r2SCAN predicts that ordered Ba0.125Sr0.875TiO3(211) (No. 221) (remark: may be polar) has a specific surface energy of 1.4 J/m^2.
r2SCAN predicts that pyrochlore In2Ir2O7(111) (remark: on the second side of (111), O next to Ir, H to O) has an E_ads(dissociated H2O, adjacent fragments, r2SCAN) of -0.99 eV.
r2SCAN predicts that Sr3MoN4 (Pbca) has a shear modulus of 32 GPa and a Young's modulus of 83 GPa.
r2SCAN predicts that Ge1 Ni1 P1(100) (No. 14) (spin polarization neglected) has a specific surface energy of 0.9 J/m^2.
a calculation of effective masses (r²SCAN on HSE06's structure, without spin-orbit coupling) gives In1 N4 P1 Zn2 (No. 7) a splitting between the spin-up and spin-down conduction band minima of 0.00 eV, a splitting between the lowest and next conduction bands at the conduction band minimum of 2.38 eV, a minimum VB1–VB2 splitting over states near the VBM of 0.26 eV, a hole effective mass in the lightest direction of 0.78 m_0, a hole effective mass in the heaviest direction of 1.94 m_0 and a splitting between the spin-up and spin-down valence band maxima of 0.00 eV.
r²SCAN+rVV10 predicts that the (31-40) surface of KMo3Te3 (P63/m) has a work function φ of 3.5 eV.
r²SCAN+rVV10 predicts that the (20-1) surface of Sb3Te2S2 (C2/m) has a work function φ of 4.2 eV.
r²SCAN+rVV10 gives Ge2 Sb2 Se5 (No. 164) a V/N of 25 Å³/atom.
r2SCAN gives Fe2 Zn3 (No. 139) a K0 of 124 GPa.
r2SCAN gives Ce2 Gd1 Si2 (No. 127) (remark: the magnetic order is undecided) a net spin moment of 2.0 μB/atom.
r2SCAN gives Ba2 Ir1 O4(001) (No. 139) a work function φ of 1.9 eV.
r²SCAN+rVV10 predicts that In1 Li1 O4 Pb1 (No. 95) has a net spin moment of 0.0 μB/atom.